Calculated properties

K$_{2}$HgO$_{2}$ (I4/mmm, #139), (100) surface, thickness t = 5.8 Å by DFT-PBEsol -> mean nearest-neighbor separation 2.164 Å, geometric slab thickness excluding atomic radii 3.988 Å, minimum interatomic distance 1.975 Å